Computed values

Formula & Space group & System & Method & Calculated min. direct gap [eV] \\
\hline
triclinic C3H6Cl6Si3 & P-1, No. 2 & at 0.5 GPa & rev-vdW-DF2 & 5.334 \\